| Compound | Space group | Case | Method | Remark | Result |
|---|---|---|---|---|---|
| AlGaP$_2$ | P-4m2 | [100] axis strained by +1.6%, remaining dimensions unchanged | r2SCAN+D3(BJ) | - | E$_{strained}$ − E$_{unstrained}$ 2.701 meV/atom; uniaxial stress σ (positive in tension) 2.715 GPa |
| Li$_2$Te | Fm-3m | 4 GPa | GLLB-SC | - | calculated energy band gap 3.92 eV |
| InN$_2$Sc | P4/mmm | [100]–[001] shear strain: +3.38% | MACE-MPA-0 (machine-learned potential) | - | E$_{strained}$ − E$_{unstrained}$ 5.213 meV/atom; shear stress σ$_s$ 4.019 GPa |
| Al$_2$AsSb | R3m | (10-10) plane strained biaxially by +0.8% | DFT (PBE) | - | calculated energy band gap 0.27 eV |
| HfO$_4$Ti | I-4m2 | [110]–[001] shear strain: +1.5% | MACE-MPA-0+D3(BJ) (machine-learned potential) | doubtful: the cells may differ in a second way, such as a distortion that only some of them made, so their differences needn't come from the stated change | E$_{strained}$ − E$_{unstrained}$ -0.273 meV/atom; shear stress σ$_s$ 1.149 GPa |
| BaO | P4/nmm | - | DFT-LDA | doubtful | m$_h$* (harmonic average over directions) 1.536 m0 |
| Ge$_2$N$_4$Si | R3m | (0001) plane strained biaxially by +1.5% | PET-OMat-S (machine-learned potential) | - | atomic volume 9.9 Å³ per atom |
| In2GaSb2As | Imm2 | - | DFT (PBEsol) | - | atomic volume 30.3 Å³ per atom |
| KLiTe | P4/nmm | (001) plane strained biaxially by -1.5% | DFT (PBEsol) | - | lowest optical phonon frequency at Γ (imaginary shown as negative) 67.71 cm-1; mean clamped-ion dielectric constant 4.617; isotropically averaged refractive index n(λ → ∞) 2.149; extraordinary minus ordinary refractive index -0.074 |
| HfO$_6$Pb$_2$Sn | P4mm | - | PW91 | - | calculated energy band gap 2.43 eV |
| FeSi-type RuSi | P213 | - | r2SCAN meta-GGA | - | Hill-averaged Poisson ratio 0.284; polycrystalline longitudinal elastic wave velocity v$_l$ 6.731 km s⁻¹; transverse wave speed c$_T$ in a polycrystalline solid 3.698 km s⁻¹; Debye temperature derived from elastic moduli 521.3 K |
| Na$_2$Pd$_3$Se$_4$ | Fddd | - | DFT (PBEsol) | - | heat of formation -0.57 eV/atom |